When hexagonal GaInO<sub>3</sub> [No. 194] (uniaxial strain ∥ [11-20]: -2.25%) is calculated with r²SCAN, the static dielectric constant is 12.
We ran r²SCAN on BaAgSi2P3 [P21/m] (on the lattice of BaCuSi2P3) and found that its static dielectric constant is 15.
In the lab, BaSnO3 (Pm-3m) shows a static permittivity of 18 (298 K, at 2.5 MHz). When rhombohedral barium stannate [No. 167] is calculated with GGA-PBEsol (remark: doubtful), the static dielectric constant is 22.
When tetragonal MgNaAsO<sub>4</sub> [No. 82] is calculated with r²SCAN, the static dielectric constant is 5.